formula  space group  system  method  result
B2 NiMn  Pm-3m, cubic  -  AM05  electronic DOS in a window of about ±0.4 eV centered on the Fermi energy 0.802 states/eV per atom; spin polarization near the Fermi level -41.90 %; maximum local spin moment 3.397 μ_B
La14AlSn  P4/mmm, tetragonal  neutral He_i, supercell of 32 atoms  PBEsol  electronic DOS in a window of about ±0.4 eV centered on the Fermi energy 1.265 states/eV per atom
Ti4TaC4  I4/m, tetragonal  neutral H_i, supercell of 36 atoms  HSE06  electronic DOS in a window of about ±0.4 eV centered on the Fermi energy 0.281 states/eV per atom
diamond-cubic Ge  Fd-3m  Pt substituting for Ge, 1 in 32  PBEsol  electronic DOS in a window of about ±0.4 eV centered on the Fermi energy 0.187 states/eV per atom
Ir3Te8  R-3  Se substituting for Te (4-fold site), 1 in 32  optB88-vdW  electronic DOS in a window of about ±0.4 eV centered on the Fermi energy 0.318 states/eV per atom
In6AsSb5  P4mm  Pb substituting for In (next to 2 In and 8 Sb), 1 in 12  BEEF-vdW  electronic DOS in a window of about ±0.4 eV centered on the Fermi energy 0.382 states/eV per atom
Nb7V  I4/mmm, tetragonal  neutral Vac_V, supercell of 32 atoms  r2SCAN  electronic DOS in a window of about ±0.4 eV centered on the Fermi energy 1.360 states/eV per atom
Ir14PtAl3  Pm, monoclinic  short dopant–dopant distance  HSE06  electronic DOS in a window of about ±0.4 eV centered on the Fermi energy 0.633 states/eV per atom